gaseous SbCl3(OMe2), name: trichloro(dimethyl ether)antimony / PBE0-D3(BJ)//ωB97X-D3(BJ) (remark: not checked against measurements) / vertical ionization energy: 9.67 eV / adiabatic ionization energy: 9.19 eV / vertical electron affinity: 0.20 eV / adiabatic electron affinity (the anion is in loosely held pieces): 1.74 eV / anion vertical detachment energy (the anion is in loosely held pieces): 3.65 eV
wurtzite AlN(0001) capacitor with short-circuited Pt(111) electrodes, 8 cation planes thick, fcc Pt strained to fit the film, abrupt single-domain model, with 1/3 N added for each outermost cation at its top interface, polarized away from the top interface / TASK on r2SCAN+rVV10 geometries (remark: not checked against measurements; an electrode reconstructed) / out-of-plane electric field in the film (negative if it opposes the polarization): 5.8 MV/cm
an extra Ir atom in amorphous Ta2O5, charge +1, mean over cells' lowest sites / r²SCAN (remark: this method missed its lab check; a learned potential made the glass) / distance from Ir to its nearest atom: 1.98 Å
ZnO(10-10) (wurtzite), hydroxylated, with 3.0 terminal OH/nm², 3.0 bridging OH/nm² and 3.0 H<sub>2</sub>O/nm², C atom (in C2H5Zn; bonded to 3 H and C) of the adsorbed product of the step O-H* + ZnEt2 → O-ZnEt* + C2H6, θ = 0.75 nm⁻² / HSE06 ΔSCF on r2SCAN+rVV10 geometries (remark: not checked against measurements; the product may have lower forms) / core-level C 1s binding-energy shift (relative to C bonded to 3 H and C in gaseous ZnEt2): -0.90 eV